DFT results

r²SCAN+U predicts that tetragonal CoHfO₆Sr₂ (P4/mmm) has a color coordinate L* of 58, an a* coordinate in CIELAB color space of -5, a CIELAB b* of 9 and a chroma in the CIE L*a*b* colour space of 11. r2SCAN predicts that monoclinic AuBa₃Sn₃ (C2/m) has a Sn–Sn nearest-neighbor distance of 2.84 Å, a minimum Au–Sn interatomic distance of 2.87 Å and a minimum Ba–Sn interatomic distance of 3.47 Å.